{"formula": "a Si dangling bond (backed by three O) with added S near the interface of SiO2 on Si(110)", "case": "4.3 Å into the amorphous SiO2 from interface 2", "xc": "HISS", "remark": "one site in one model; a lower structure may be missing; the same calculation in HSE06 missed its lab check", "transition level above valence band of Si (0/-1) [eV]": 0.94}